Simulation summary

amorphous HfO2 with 6.7 OH per nm² after the reaction O-H* + MoCp2H2 → O-MoH(C5H5)2* + H2, reaction MoH(C5H5)2* + H2 → MoH2(C5H5)* + CpH, A = 1.19 nm², P = 10 Pa | transition-state theory on optB88-vdW//r2SCAN+rVV10 (remark: not checked against measurements; a lower path may exist; one patch of a glass that a learned potential made; the reference surface relaxed to a lower form; with estimated vibrations) | base-10 logarithm of the unimolecular rate constant from the adsorbed state in s⁻¹ at 250 °C: -4.1